CoRuP (No. 62) / DFT (LDA) / density: 9.57 g/cm³ / states at Fermi level: 1.07 per eV per atom